First-principles data

| compound | symmetry | system | functional | remark | result |
|---|---|---|---|---|---|
| MnFeNi2 | P4/mmm | -2% biaxial strain in the (001) plane | DFT (PBE) | - | average DOS within approximately ±0.4 eV of the Fermi level 0.887 states/eV per atom; highest spin moment of any atom 3.075 Bohr magnetons |
| Hf₂VC₃ | C2/m | - | DFT (r2SCAN) | - | average DOS within approximately ±0.4 eV of the Fermi level 0.316 states/eV per atom; E − E(P2/m ordering) -46.20 meV atom⁻¹ |
| WMo₃Se₃Te₅ | Pm | (001) biaxial strain, ε = +1.5% | r2SCAN+D3(BJ) | - | average DOS within approximately ±0.4 eV of the Fermi level 0.278 states/eV per atom; strain energy 5.705 meV atom⁻¹; mean in-plane normal stress in the tension-positive convention 2.481 GPa |
| MnPtAgPb | F-43m | - | SCAN | - | average DOS within approximately ±0.4 eV of the Fermi level 0.339 states/eV per atom; spin polarisation in the vicinity of the Fermi level -13.26 %; highest spin moment of any atom 4.196 Bohr magnetons |
| Si₃C₂Ge | Cmc2₁ | at 16 GPa | GFN1-xTB (tight binding) | - | average DOS within approximately ±0.4 eV of the Fermi level 0.195 states/eV per atom |
| HfMo₅N₆ | P-31m | - | DFT (PBEsol) | - | average DOS within approximately ±0.4 eV of the Fermi level 0.476 states/eV per atom |
| Cu₃Se₂Te | P3m1 | (0001) biaxial strain, ε = -1% | DFT (PBEsol) | - | average DOS within approximately ±0.4 eV of the Fermi level 0.353 states/eV per atom; strain energy 1.872 meV atom⁻¹; mean in-plane normal stress in the tension-positive convention -1.406 GPa |
| CaTi₄O₈ | R-3m | - | DFT (PBE) | - | average DOS within approximately ±0.4 eV of the Fermi level 0.475 states/eV per atom |
| NbNiSi | F-43m | - | DFT (PBE) | doubtful | average DOS within approximately ±0.4 eV of the Fermi level 0.858 states/eV per atom |
| MnFe₂Pt₄Ni₅ | Pmm2 | under uniaxial strain of -3% in the [100] direction | DFT (PBEsol) | - | average DOS within approximately ±0.4 eV of the Fermi level 0.874 states/eV per atom; spin polarisation in the vicinity of the Fermi level -30.45 %; highest spin moment of any atom 3.421 Bohr magnetons; strain energy 6.332 meV atom⁻¹; σ (uniaxial, tension positive) -5.169 GPa |
| NbWMo₂S₈ | Pmm2 | at 6 GPa | PBE+D3(BJ) | doubtful | average DOS within approximately ±0.4 eV of the Fermi level 0.234 states/eV per atom |
| Ru₃NiSi₈ | Cmmm | - | DFT (PBE) | - | average DOS within approximately ±0.4 eV of the Fermi level 0.465 states/eV per atom |
| RuCo₂NiSi₈ | P2/m | -3.6% (100) biaxial strain, out-of-plane dimension fixed | DFT (PBE) | - | average DOS within approximately ±0.4 eV of the Fermi level 0.319 states/eV per atom; strain energy 45.76 meV atom⁻¹; mean in-plane normal stress in the tension-positive convention -16.50 GPa |
| SrHfRu₂Ge₂ | Pmn2₁ | - | DFT (PBEsol) | - | average DOS within approximately ±0.4 eV of the Fermi level 0.600 states/eV per atom |
| MoCoB | Pnma | -1% biaxial strain in the (010) plane | LAK | - | average DOS within approximately ±0.4 eV of the Fermi level 0.457 states/eV per atom |
| Ta₃VC₄ | C2/m | ordered R-3m structure | LDA (VWN) | - | average DOS within approximately ±0.4 eV of the Fermi level 0.387 states/eV per atom |